the gas-phase reaction CH3NC(CH3)NCO → CH3NC(CH3)N + CO was studied in a collision-limit estimate on PBE0-D3(BJ) with Lindemann falloff (remark: not checked against measurements; a species has a lower, rearranged form; the products need a change of spin), where its log₁₀ k$_{ub}$ (s⁻¹), upper bound at T = 300 °C and p(N$_{2}$) = 100 Pa equals -11.4.
Within a collision-limit estimate on PBE0-D3(BJ) with Lindemann falloff, the gas-phase reaction Co(acac)2 → Co(acac) + acac (acac: acetylacetonate) (remark: not checked against measurements) is found to have a log₁₀ k$_{ub}$ (s⁻¹), upper bound at T = 300 °C and p(N$_{2}$) = 100 Pa of -19.5.
the gas-phase reaction Al(dmap)I2 → Al(CH3NCH2CH(CH3)O)I2 + CH3 (dmap: 1-dimethylamino-2-propoxide) was studied in a collision-limit estimate on CCSD(T)//PBE0-D3(BJ) with Lindemann falloff (remark: not checked against measurements), where its log₁₀ k$_{ub}$ (s⁻¹), upper bound at T = 300 °C and p(N$_{2}$) = 100 Pa equals -10.4.
Within a collision-limit estimate on r²SCAN-D4//PBE0-D3(BJ) with Lindemann falloff, the gas-phase reaction SiBr2 → SiBr + Br (remark: not checked against measurements) is found to have a log₁₀ k$_{ub}$ (s⁻¹), upper bound at T = 300 °C and p(N$_{2}$) = 100 Pa of -22.8.
the gas-phase reaction Al(CH3)2F → Al(CH3)2 + F was studied in a collision-limit estimate on PBE0-D3(BJ) with Lindemann falloff (remark: not checked against measurements), where its log₁₀ k$_{ub}$ (s⁻¹), upper bound at T = 300 °C and p(N$_{2}$) = 100 Pa equals -42.0.
Within a collision-limit estimate on PBE0-D3(BJ) with Lindemann falloff, the gas-phase reaction Pt(CH3)2(CO)2 → Pt(CH3)(CO)2 + CH3 (remark: not checked against measurements) is found to have a log₁₀ k$_{ub}$ (s⁻¹), upper bound at T = 300 °C and p(N$_{2}$) = 100 Pa of -5.3.
the gas-phase reaction MoOBr → MoO + Br was studied in a collision-limit estimate on PBE0-D3(BJ) with Lindemann falloff (remark: not checked against measurements), where its log₁₀ k$_{ub}$ (s⁻¹), upper bound at T = 300 °C and p(N$_{2}$) = 100 Pa equals -26.2.
the gas-phase reaction Al(C2H5)2Br → Al(C2H5)(CH2)Br + CH3 was studied in a collision-limit estimate on PBE0-D3(BJ) with Lindemann falloff (remark: not checked against measurements), where its log₁₀ k$_{ub}$ (s⁻¹), upper bound at T = 300 °C and p(N$_{2}$) = 100 Pa equals -11.8.
the gas-phase reaction Si(CH3)3(OC(CH3)(CHC(CH3)(O))) → Si(CH3)3(OC(CH2)(CHC(CH3)(O))) + H was studied in a collision-limit estimate on r²SCAN-D4//PBE0-D3(BJ) with Lindemann falloff (remark: not checked against measurements), where its log₁₀ k$_{ub}$ (s⁻¹), upper bound at T = 300 °C and p(N$_{2}$) = 100 Pa equals -15.4.
the gas-phase reaction HF → F + H was studied in a collision-limit estimate on PBE0-D3(BJ) with Lindemann falloff (remark: not checked against measurements), where its log₁₀ k$_{ub}$ (s⁻¹), upper bound at T = 300 °C and p(N$_{2}$) = 100 Pa equals -42.8.
Within a collision-limit estimate on ωB97M(2)//PBE0-D3(BJ) with Lindemann falloff, the gas-phase reaction cyclo[CH(SiCl3)CHCHCHCH] → Cp + SiCl3 (remark: not checked against measurements) is found to have a log₁₀ k$_{ub}$ (s⁻¹), upper bound at T = 300 °C and p(N$_{2}$) = 100 Pa of -9.7.
the gas-phase reaction CoF2 → CoF + F was studied in a collision-limit estimate on r²SCAN-D4//PBE0-D3(BJ) with Lindemann falloff (remark: not checked against measurements; the program warned about an electronic state), where its log₁₀ k$_{ub}$ (s⁻¹), upper bound at T = 300 °C and p(N$_{2}$) = 100 Pa equals -36.5.
Within a collision-limit estimate on PBE0-D3(BJ) with Lindemann falloff, the gas-phase reaction CF2CCHCCF → CF2CCCCF + H (remark: not checked against measurements) is found to have a log₁₀ k$_{ub}$ (s⁻¹), upper bound at T = 300 °C and p(N$_{2}$) = 100 Pa of -12.4.
Within a collision-limit estimate on ωB97M-V//PBE0-D3(BJ) with Lindemann falloff, the gas-phase reaction CH3CHNC(CH3)NC(CH2)CH3 → CH3CHNCNC(CH2)CH3 + CH3 (remark: not checked against measurements) is found to have a log₁₀ k$_{ub}$ (s⁻¹), upper bound at T = 300 °C and p(N$_{2}$) = 100 Pa of -12.0.
Within a collision-limit estimate on r²SCAN-D4//PBE0-D3(BJ) with Lindemann falloff, the gas-phase reaction MoBr3 → MoBr2 + Br (remark: not checked against measurements) is found to have a log₁₀ k$_{ub}$ (s⁻¹), upper bound at T = 300 °C and p(N$_{2}$) = 100 Pa of -16.6.
the gas-phase reaction CH3NHCCH → CH3NCCH + H was studied in a collision-limit estimate on ωB97M-V//PBE0-D3(BJ) with Lindemann falloff (remark: not checked against measurements), where its log₁₀ k$_{ub}$ (s⁻¹), upper bound at T = 300 °C and p(N$_{2}$) = 100 Pa equals -15.1.